| formula | system | functional | result |
|---|---|---|---|
| SiH(N(CH3)2)3(g) + SiH2Cl2(g) → SiHCl(N(CH3)2)2(g) + SiH2ClN(CH3)2(g) | - | ωB97X-D3(BJ) | Si-Cl distance (new bond in the first product) 2.08 Å; Si-Cl Mayer bond order (new bond in the first product) 1.10; Hirshfeld charge on the Si in the first product 0.40 e; Si-N distance (new bond in the second product) 1.70 Å; Si-N Mayer bond order (new bond in the second product) 1.21; Hirshfeld charge on the Si in the second product 0.36 e |
| gas-phase ligand exchange SiCl(CH3)3 + SiCl(CH3)3 → SiCl2(CH3)2 + Si(CH3)4 | - | ωB97X-D3(BJ) | Si-Cl distance (new bond in the first product) 2.06 Å; Si-Cl Mayer bond order (new bond in the first product) 1.15; Hirshfeld charge on the Si in the first product 0.38 e; Si-C distance (new bond in the second product) 1.88 Å; Si-C Mayer bond order (new bond in the second product) 1.12; Hirshfeld charge on the Si in the second product 0.39 e |
| HfH4···SiH3Cl product complex formed by gas-phase ligand exchange between HfH3Cl and SiH4 | total electron spin 0 | ωB97X-D3(BJ) | Si-Cl distance (bond that the reaction forms) 2.09 Å; Si-Cl Mayer bond order (bond that the reaction forms) 1.13 |